hydroxylated (101) face of α-cristobalite SiO2 with 4.9 OH nm⁻² present as single silanols, band of the symmetric Mo-Cl stretch of Cl bonded to Mo (one mode per cell) at the reacting site after the step O-MoCl4* + N2H4 → O-MoCl3(NHNH2)* + HCl (earlier: MoCl5 binds at O-H and loses Cl as HCl), 1.6 nm² cell / DFT-PBEsol (remark: not checked against measurements; the product may have lower forms; less sure, as it couples to atoms that were held) / I_IR per cell (E ⊥ surface): 19 km/mol
AlN(10-10) with 1 ML NH2 atop surface Al and 1 ML H atop surface N (one per site), band of the scissor of NH2 bonded to Al and Hf (one mode per cell) at the reacting site after the step N-H* + N-Hf(NH2)3* → (N)2Hf(NH2)2* + NH3 (earlier: HfCl4 binds at N-H and loses Cl as HCl, then NH3 replaces the grafted group's Cl with NH2, releasing HCl (three times)), 0.9 nm² cell / r²SCAN+rVV10 (remark: not checked against measurements; the product may have lower forms) / I_IR per cell (E ⊥ surface): 3.1 km/mol
amorphous InGaZnO4 with a surface OH density of 6.9 nm⁻², band of the bend of OH bonded to Ga (one mode per cell) at the reacting site before the step O-SiH2(NHtBu)* + H2O → O-SiH2(OH)* + tBuNH2 (earlier: SiH2(NHtBu)2 binds at O-H and loses NHtBu as tBuNH2), 1.2 nm² cell / DFT-PBEsol (remark: not checked against measurements; one small patch, and a learned potential made the glass; rough, from few k-points) / infrared band strength per cell, summed over the two in-plane axes: 88 km/mol
clean (111) surface of aluminum, band of the skeletal bend at CH bonded to two C and Ru (mixed with the antisymmetric Ru-C stretch of CH bonded to two C and Ru; the lower in wavenumber of 2 such; 2 modes per cell) at the reacting site after the step RuCp2 → Ru(C5H5)* + C5H5*, 1.1 nm² cell / DFT-PBEsol (remark: not checked against measurements; the product may have lower forms) / I_IR per cell (E ⊥ surface): 0.0 km/mol
clean (0001) surface of ruthenium, band of the umbrella of CH3 bonded to Al and Ru (one mode per cell) at the reacting site after the step AlMe3 → AlMe2* + Me*, 1.0 nm² cell / rev-vdW-DF2 (remark: not checked against measurements; the product may have lower forms) / I_IR per cell (E ⊥ surface): 3.0 km/mol
zinc-blende ZnS(110) slab bearing two intact H2S, one SH and one H for every three surface Zn atoms, band of the wag of SH2 bonded to Zn (mixed with the rock of SH2 bonded to Zn; the higher in wavenumber of 2 such; one mode per cell) at the reacting site after the step S-H* + HfCl4 → S-HfCl3* + HCl, 1.2 nm² cell / DFT-PBEsol (remark: not checked against measurements; the product may have lower forms; rough, from few k-points) / infrared band strength per cell, summed over the two in-plane axes: 3.4 km/mol
amorphous HfO2 with a surface OH density of 6.7 nm⁻², band of the O-H stretch of hydrogen-bonded OH bonded to two Hf (one mode per cell) at the reacting site before the step O-H* + SiMe3(NMe2) → O-SiMe3* + HNMe2, 1.2 nm² cell / rev-vdW-DF2 (remark: not checked against measurements; one small patch, and a learned potential made the glass) / I_IR per cell (E ⊥ surface): 6.8 km/mol
OH-terminated 4H-SiC(0001) (one OH per surface Si atom), band of the bend of OH bonded to Si (mixed with the symmetric N-C stretch of CH3 bonded to N; the 3rd highest in wavenumber of 4 such; one mode per cell) at the reacting site after the step O-H* + Hf(NMe2)4 → O-Hf(NMe2)3* + HNMe2, 1.0 nm² cell / r²SCAN+rVV10 (remark: not checked against measurements; an idealized termination; the product may have lower forms) / I_IR per cell (E ⊥ surface): 4.6 km/mol